DFT-LDA gives a Pt atom occupying a W lattice site (PtW) in ReO3-type tungsten(VI) oxide (25% Pt substitution) a total spin magnetic moment of the cell of 1.996 μ_B and a maximum site-projected spin moment of 0.477 μ_B.
HSE predicts that a (111) film of Cu3Sn (about 9 Å thick, with Pt for the outermost Sn) has a calculated energy band gap of 0.00 eV.
HSE predicts that a SrMg$_2$PtSi(100) slab (I4mm, #107) (6.6 Å thick film) (remark: doubtful: it includes the strain energy of another functional's geometry) has a surface energy per unit area of 1.06 J/m2.
r²SCAN predicts that a Ge atom occupying an Al lattice site (GeAl) in Ca$_3$Al$_2$Si$_2$ (C2/m, #12) (site fraction 1/10) has an a of 6.101 Å, a b lattice parameter of 18.41 Å, a lattice constant c of 4.066 Å, an average of the 3 shortest interatomic distances from the doping site of 2.481 Å and a change in cell volume per atom of -0.670 %.
HSE06@PBE predicts that the (11-20) surface of InAlPSb (P3m1) (6.4 Å film) has a calculated energy band gap of 1.40 eV.
GGA-PBEsol predicts that a Ge atom occupying a Si lattice site (GeSi) in 2H-silicon carbide (site fraction 1/24) has a median photon energy of the optical transitions of 7.075 eV.
BEEF-vdW gives a Fe$_4$Ni(10$\bar{1}$1) slab (R$\bar{3}$m, #166) (6.3 Å thick film) a total magnetic moment per atom of 2.33 μB per atom.
HSE gives a Rb substitutional on K in KNaSr2Cl6 (#146) (substituted fraction x = 1/4) a calculated largest spacing between adjacent energy levels near the Fermi level of 6.662 eV and a calculated energy gap between occupied and unoccupied states of 6.662 eV.